Q: What does DFT-r2SCAN give for Sr3Au4In4 (Immm, no. 71)?
A: The mean Sr Bader volume is 19.7 Å3, the mean Au Bader volume is 31.5 Å3 and the mean In Bader volume is 23.9 Å3.

Q: What does DFT-r2SCAN give for ZrNiGa2 (Cmcm)?
A: The mean Zr Bader volume is 14.5 Å3, the mean Ni Bader volume is 14.7 Å3 and the mean Ga Bader volume is 15.9 Å3.

Q: What does r2SCAN+rVV10 give for NiHfTe2 (Cmce)?
A: The mean Ni Bader volume is 13.4 Å3, the mean Hf Bader volume is 14.2 Å3 and the mean Te Bader volume is 34.9 Å3.

Q: What does DFT-r2SCAN give for LiCaPO4 (P31c, no. 159)?
A: The mean Li Bader volume is 3.0 Å3, the mean Ca Bader volume is 12.1 Å3, the mean P Bader volume is 2.8 Å3 and the mean O Bader volume is 15.8 Å3.

Q: What does DFT-r2SCAN give for MgIrCu (Imma, no. 74)?
A: The mean Mg Bader volume is 5.9 Å3, the mean Ir Bader volume is 25.2 Å3 and the mean Cu Bader volume is 14.0 Å3.

Task: estimate the r2SCAN+rVV10 result for Ge5F12 (P21/c, no. 14).
Answer: mean Ge Bader volume 15.0 Å3 and mean F Bader volume 13.9 Å3

Task: estimate the r2SCAN+rVV10 result for C6H8O2 (C2/m, no. 12).
Answer: mean C Bader volume 7.8 Å3, mean H Bader volume 6.1 Å3 and mean O Bader volume 13.6 Å3

Task: estimate the DFT-r2SCAN result for stillwellite-type PbBPO5.
Answer: mean Pb Bader volume 20.2 Å3, mean B Bader volume 1.2 Å3, mean P Bader volume 2.8 Å3 and mean O Bader volume 14.2 Å3

Q: What does DFT-r2SCAN give for LaY2Mg6 (P6/mmm, no. 191)?
A: The mean La Bader volume is 32.5 Å3, the mean Y Bader volume is 25.2 Å3 and the mean Mg Bader volume is 22.8 Å3.

Q: What does r2SCAN+rVV10 give for Rb2HgHCl5 (Cmc21)?
A: The mean Rb Bader volume is 26.9 Å3, the mean Hg Bader volume is 21.8 Å3, the mean H Bader volume is 2.8 Å3 and the mean Cl Bader volume is 33.2 Å3.

Q: What does DFT-r2SCAN give for Li6PaO6 (R-3m)?
A: The mean Li Bader volume is 3.1 Å3, the mean Pa Bader volume is 15.9 Å3 and the mean O Bader volume is 18.8 Å3.

Q: What does DFT-r2SCAN give for La8Ga2Al (Immm)?
A: The mean La Bader volume is 29.7 Å3, the mean Ga Bader volume is 32.5 Å3 and the mean Al Bader volume is 35.3 Å3.